Simulation summary

With r²SCAN+rVV10, we obtain for a free film of layered hexagonal (P63/mmc) ZnO (bare, from bulk and surface energies alone) (remark: this method missed its lab check; rough under about 2 nm) a thickness below which it is more stable than the wurtzite (P63mc) phase (at that phase's density) of 1.5 nm.